First-principles data

HfSiO4 (space group I41/amd), manganese incorporated on the hafnium sublattice (Mn_Hf), spin-3/2 center with charge 0 and roughly C_2v symmetry; HSE06; net spin magnetization summed over all Hf sites 0.01 electrons; net spin magnetization summed over all Mn sites 3.14 electrons; net spin magnetization summed over all O sites -0.16 electrons; net spin magnetization summed over all Si sites 0.01 electrons
ferroelectric orthorhombic HfO2, lanthanum incorporated on the hafnium sublattice (La_Hf), q = +2, S = 3/2, approximately C1 symmetry; HSE06 (remark: a lower, rearranged state exists; the ground state is unsure; the defect's images may have set the spin's place; the electron may be partly the host's own); net spin magnetization summed over all Hf sites -0.10 electrons; net spin magnetization summed over all La sites 0.04 electrons; net spin magnetization summed over all O sites 3.05 electrons
ordered Hf0.5Zr0.5O2 (space group Pc), complex of silicon incorporated on the hafnium sublattice and the oxygen vacancy (Si_Hf–V_O), polar orthorhombic phase, alternating Hf/Zr (001) layers, charge state +1, S = 1/2, O site coordinated by 2 Hf and 2 Zr (average distance 2.19 Å), approximately C1 symmetry; r2SCAN on HSE06 geometries (remark: this charge is never the stable one); net spin magnetization summed over all Hf sites 0.29 electrons; net spin magnetization summed over all O sites 0.30 electrons; net spin magnetization summed over all Si sites 0.00 electrons; net spin magnetization summed over all Zr sites 0.41 electrons